First-principles data

formula & space group & theory & volume per atom [Å^3/atom] \\
\hline
tetragonal Ba$_4$Be$_4$Si$_{19}$ & P4$_2$mc, tetragonal & r2SCAN & 19.9 \\